DFT results

When Ca4PSbO (I4mm) is calculated with GGA-PBEsol, the hole effective mass (harmonic mean over directions) is 0.330 m₀.
When monoclinic ordered Sn$_{0.25}$Ge$_{0.75}$Se$_{0.75}$Te$_{0.25}$ (Pm, #6) is calculated with LDA (VWN) (remark: doubtful: the gap is so narrow that the bands may be inverted), the hole effective mass (harmonic mean over directions) is 0.248 m₀.
We ran GGA-PBEsol on monoclinic La$_2$GeSiO$_7$ (Cm, #8) and found that its hole effective mass (harmonic mean over directions) is 1.504 m₀.
We ran vdW-DF-cx on In4AlP5 (R3m) and found that its hole effective mass (harmonic mean over directions) is 0.192 m₀.
We ran r²SCAN on InAgRb2Cl6 double perovskite (No. 225) (remark: doubtful) and found that its hole effective mass (harmonic mean over directions) is 0.685 m₀.
We ran LDA on ilmenite MgTiO$_3$ (remark: doubtful) and found that its hole effective mass (harmonic mean over directions) is 1.999 m₀.
We ran GGA-PBE on LaYAl2O6 (R32) and found that its hole effective mass (harmonic mean over directions) is 0.994 m₀.
We ran GGA-PBEsol on monoclinic ordered Ti$_{0.5}$Zr$_{0.5}$O$_2$ (Pc, #7) (remark: doubtful) and found that its hole effective mass (harmonic mean over directions) is 2.741 m₀.
When KNaNb2O6 (R3m) is calculated with GGA-PBEsol (remark: doubtful), the hole effective mass (harmonic mean over directions) is 1.564 m₀.
When In2Al3As5 (R3m) (+2% biaxial strain in the (0001) plane) is calculated with LDA, the hole effective mass (harmonic mean over directions) is 0.113 m₀, the energy relative to the unstrained structure is 8.216 meV/atom and the mean biaxial stress (tension positive) is 2.706 GPa.
We ran GGA-PBEsol on hexagonal La$_2$O$_2$S and found that its hole effective mass (harmonic mean over directions) is 1.548 m₀.
We ran GGA-PBE on rhombohedral NaBiO$_2$ (R$\bar{3}$m, #166) and found that its hole effective mass (harmonic mean over directions) is 2.611 m₀.